{"compound": "a-InGaZnO₄ at a low density of 5.24 g/cm³", "system": "O atom (bonded to 1 In, 1 Ga and 1 Zn at 1.81 to 2.08 Å), defect-free, quenched sample 4", "method": "r2SCAN", "remark": "such values missed their lab check; a learned potential made the glass", "quadrupole coupling C_Q of ¹⁷O [MHz]": 6.24, "field-gradient asymmetry η": 0.40}